Formula  Symmetry  Functional  Calculated band gap Eg [eV]
monoclinic Ga₂Rb₂As₂O  C2/m  PBEsol+D3(BJ)  0.99